DFT results

amorphous InGaZnO4 with 6.9 OH per nm², reaction O-[C3H9Si]* + Ru(EtCp)2 → O-Ru(EtCp)* + [C3H9Si]EtCp (Ru(EtCp)2 = bis(ethylcyclopentadienyl)ruthenium) at a full inhibitor layer of (dimethylamino)trimethylsilane (bound by SiMe3(NMe2) + H* → SiC3H9* + C2H7N; 3.4 per nm²), less one molecule per cell,, 1.16 nm² cell by optB88-vdW//r2SCAN+rVV10 (remark: not checked against measurements; from a constrained structure, not a true saddle; one patch of a glass that a learned potential made; the slab has a lower form) -> transition-state energy (relative to the separated reactants) 4.75 eV, activation barrier (from the adsorbed state) 5.76 eV
a-SiO2 terminated by OH at an areal density of 4.1 nm⁻², band of the rock of CH3 bonded to C (mixed with the N-C stretch of CH2 bonded to C and N; the 3rd highest in wavenumber of 4 such; 2 modes per cell) at the reacting site after the step O-H* + Hf(NEtMe)4 → O-Hf(NEtMe)3* + HNEtMe, supercell cross-section 1.5 nm² by r2SCAN+rVV10 (remark: not checked against measurements; one small patch, and a learned potential made the glass; the product may have lower forms) -> infrared intensity (per cell, field normal to the surface) 4.6 km/mol
detachment of CH3NC(CH3)NCH2 from the Ru adatom of Ru(CH3NC(CH3)NCH2)* on Ru(10-15), with CH3NC(CH3)NCH2 remaining on the surface by harmonic transition-state theory on RPBE//rev-vdW-DF2 (remark: the barrier may be too low, as DFT didn't follow the whole path) -> log10 of the forward rate constant in s⁻¹ (200 °C) 1.2, log10 of the forward rate constant in s⁻¹ (300 °C) 3.2, log10 of the forward rate constant in s⁻¹ (400 °C) 4.6, log10 of the backward rate constant in s⁻¹ (300 °C, per site at unit coverages) 4.2